DFT results

Al₂Os₂LaB (P4/mmm) / optB88-vdW (remark: without LO-TO splitting) / highest optical phonon frequency at Γ: 593 cm^-1
Pd2AuCu3 (P4/mmm) / PET-OMAD-S (machine-learned potential) (remark: without LO-TO splitting) / highest optical phonon frequency at Γ: 216 cm^-1